When Yb2AgAuIn4 (No. 38) is calculated with PET-OMat-S (machine-learned potential), the shear modulus (Hill average) is 21.95 GPa, the Young's modulus (Hill average) is 59.70 GPa, the highest zone-centre vibration of the computed cell is 155.3 cm⁻¹, the energy of mixing from YbAuIn2 and YbAgIn2 in the Cmcm structure is 2.712 meV/atom, the Poisson's ratio (Hill average) is 0.360 and the longitudinal speed of sound in a polycrystal is 3.167 km/s.
When MgZn2CoF8 (No. 2) is calculated with MACE-MPA-0 (machine-learned potential), the shear modulus (Hill average) is 40.99 GPa, the Young's modulus (Hill average) is 107.5 GPa, the highest zone-centre vibration of the computed cell is 475.1 cm⁻¹, the energy of mixing from Mg3CoF8 and Zn3CoF8 in the C2/m structure is 1.882 meV/atom, the Poisson's ratio (Hill average) is 0.312 and the longitudinal speed of sound in a polycrystal is 5.981 km/s.
We ran MACE-MPA-0 (machine-learned potential) on NiAs-type nickel(II) telluride (No. 194) and found that its shear modulus (Hill average) is 35.33 GPa, its Young's modulus (Hill average) is 94.08 GPa, its elastic constant C11 is 145.7 GPa, its elastic constant C12 is 79.51 GPa, its elastic constant C13 is 62.78 GPa and its elastic constant C33 is 137.8 GPa.
When FeCo2Ni2 (I4mm) is calculated with EAM (force field), the shear modulus (Hill average) is 63.44 GPa, the Young's modulus (Hill average) is 168.6 GPa, the elastic constant C11 is 281.5 GPa, the elastic constant C12 is 65.87 GPa, the elastic constant C13 is 146.2 GPa and the elastic constant C33 is 197.1 GPa.
We ran EAM (force field) on Co3Ag2Cu2 (R3m) and found that its shear modulus (Hill average) is 40.03 GPa, its Young's modulus (Hill average) is 109.4 GPa, its elastic constant C11 is 203.3 GPa, its elastic constant C12 is 106.4 GPa, its elastic constant C13 is 93.27 GPa and its elastic constant C33 is 232.6 GPa.
When PdTl2Cl6 (Fm-3m) is calculated with DFT-PBEsol, the shear modulus (Hill average) is 9.04 GPa, the Young's modulus (Hill average) is 23.59 GPa, the elastic constant C11 is 29.03 GPa, the elastic constant C12 is 15.71 GPa and the elastic constant C44 is 11.09 GPa.
When AgHg2AlS4 (I-42m) is calculated with PET-OMat-S (machine-learned potential), the shear modulus (Hill average) is 18.36 GPa, the Young's modulus (Hill average) is 49.60 GPa, the elastic constant C11 is 71.18 GPa, the elastic constant C12 is 48.79 GPa, the elastic constant C13 is 48.05 GPa and the elastic constant C33 is 67.41 GPa.
We ran rVV10 on Mg2TeCl2 (No. 166) and found that its shear modulus (Hill average) is 15.82 GPa, its Young's modulus (Hill average) is 39.95 GPa, its elastic constant C11 is 73.01 GPa and its elastic constant C12 is 23.22 GPa.
We ran DFT (r2SCAN) on YAgS2 (No. 156) and found that its shear modulus (Hill average) is 16.55 GPa, its Young's modulus (Hill average) is 45.80 GPa, its elastic constant C11 is 110.6 GPa, its elastic constant C12 is 46.08 GPa, its elastic constant C13 is 45.96 GPa and its elastic constant C33 is 95.85 GPa.
When ordered Al0.25Ga0.75O (No. 5) is calculated with DFT (r2SCAN), the shear modulus (Hill average) is 55.61 GPa, the Young's modulus (Hill average) is 142.3 GPa, the highest zone-centre vibration of the computed cell is 699.1 cm⁻¹, the energy of mixing from GaO and AlO in the Immm structure is -30.18 meV/atom, the Poisson's ratio (Hill average) is 0.280 and the longitudinal speed of sound in a polycrystal is 6.222 km/s.
When VTiSi4 (No. 22) is calculated with SevenNet-l3i5 (machine-learned potential), the shear modulus (Hill average) is 67.07 GPa, the Young's modulus (Hill average) is 174.7 GPa, the Poisson's ratio (Hill average) is 0.302, the longitudinal speed of sound in a polycrystal is 7.338 km/s, the transverse speed of sound in a polycrystal is 3.905 km/s and the elastic Debye temperature is 548.5 K.
We ran PET-MAD-S 1.6 (machine-learned potential) on In4GaAlSb6 (No. 156) and found that its shear modulus (Hill average) is 22.82 GPa, its Young's modulus (Hill average) is 58.53 GPa, its elastic constant C11 is 79.41 GPa, its elastic constant C12 is 29.22 GPa, its elastic constant C13 is 24.75 GPa and its elastic constant C33 is 86.99 GPa.
When Mg2Pd2Ga3 (No. 12) is calculated with MACE-MPA-0 (machine-learned potential), the shear modulus (Hill average) is 29.94 GPa, the Young's modulus (Hill average) is 79.38 GPa, the Poisson's ratio (Hill average) is 0.326, the longitudinal speed of sound in a polycrystal is 4.254 km/s, the transverse speed of sound in a polycrystal is 2.163 km/s and the elastic Debye temperature is 278.3 K.
We ran EAM (force field) on Ta2Pt4Ni3 (No. 12) and found that its shear modulus (Hill average) is 52.10 GPa, its Young's modulus (Hill average) is 144.2 GPa, its Poisson's ratio (Hill average) is 0.384, its longitudinal speed of sound in a polycrystal is 3.989 km/s, its transverse speed of sound in a polycrystal is 1.733 km/s and its elastic Debye temperature is 241.7 K.
We ran PET-MAD-S 1.6 (machine-learned potential) on CaHOAt (C2/m) and found that its shear modulus (Hill average) is 10.39 GPa, its Young's modulus (Hill average) is 27.19 GPa, its Poisson's ratio (Hill average) is 0.308, its longitudinal speed of sound in a polycrystal is 2.774 km/s, its transverse speed of sound in a polycrystal is 1.460 km/s and its elastic Debye temperature is 171.6 K.
We ran PET-OMat-S (machine-learned potential) on Sc7Ge2Te2 (No. 44) and found that its shear modulus (Hill average) is 37.28 GPa, its Young's modulus (Hill average) is 95.26 GPa, its Poisson's ratio (Hill average) is 0.277, its longitudinal speed of sound in a polycrystal is 5.035 km/s, its transverse speed of sound in a polycrystal is 2.794 km/s and its elastic Debye temperature is 327.7 K.